DFT results

r²SCAN+rVV10 run on Na6LiSc14As7S14 (R3, rhombohedral) finished: calculated density = 3.41 g/cm³, energy relative to competing phases = 45 meV per atom, cohesive energy Ec = 4.99 eV per atom
DFT-r2SCAN run on Ti2TaVC4 (P63/mmc) finished: calculated density = 7.75 g/cm³, cohesive energy Ec = 7.38 eV per atom, DOS at the Fermi level = 0.095 per eV per atom